Simulation summary

CCHCH2O adsorbed on Co(0001); optB88-vdW//rev-vdW-DF2 (remark: the same calculation in rev-vdW-DF2 missed its lab check); formation energy referenced to gas-phase CH4, H2O and H2: 3.20 eV
ring-C6 adsorbed on Si-terminated C54-TiSi2(111), ring-C6: a ring of bare carbon atoms; optB88-vdW//rev-vdW-DF2 (remark: the same calculation in rev-vdW-DF2 missed its lab check; the surface itself rearranges); formation energy (reference species: CH4(g), H2(g)): 10.64 eV
BH(ads) on Mo(110); optB88-vdW//rev-vdW-DF2 (remark: the same calculation in rev-vdW-DF2 missed its lab check); formation energy (reference species: BH3(g), H2(g)): -1.51 eV
NH2/MoSi2(112) adsorption system (tetragonal phase, Si-terminated, 16.9 Si/nm² preadsorbed), 1.24 nm² surface supercell; optB88-vdW//rev-vdW-DF2 (remark: the same calculation in rev-vdW-DF2 missed its lab check on clean surfaces; the surface itself rearranges; the layer rearranges into a lower form than its reference; the layer has a lower arrangement that the search missed); formation energy (reference species: NH3(g), H2(g)): -1.09 eV; coverage-induced change in adsorption energy from the clean surface (positive if weaker): -0.04 eV
interstitial H in amorphous In-Ga-Zn oxide (In:Ga:Zn = 10:1:1), mean over sites, Fermi level at the conduction band minimum, against ½H2; DFT (r2SCAN) (remark: a learned potential made the glass; not checked against measurements; some of its traps are shallow in r2SCAN, and may ionise in a larger cell); formation energy in charge state -1: 1.12 eV
Ir(cyclo[C(CHCH3)CHCHCHCH]) adsorbed on Ir(211); rev-vdW-DF2 (remark: this method missed its lab check); formation energy referenced to solid Ir and gas-phase CH4 and H2: 4.42 eV
F on O's site in amorphous In-Ga-Zn oxide (In:Ga:Zn = 1:4:1), at an O site originally bonded to Ga at 1.82 Å, Zn at 1.96 Å, In at 2.08 Å, Fermi level at the conduction band minimum, against ½F2 and ½O2; DFT (r2SCAN) (remark: a learned potential made the glass; not checked against measurements; one site in one model); formation energy in charge state +1: -0.69 eV; formation energy in charge state -1: 0.30 eV
carbon adatom on CN-precovered ruthenium (0001) (3.9 × 10¹⁴ CN per cm²), 1.02 nm² surface supercell; rev-vdW-DF2 (remark: this method missed its lab check on clean surfaces); formation energy (reference species: CH4(g), H2(g)): 1.59 eV; coverage-induced change in adsorption energy from the clean surface (positive if weaker): 0.49 eV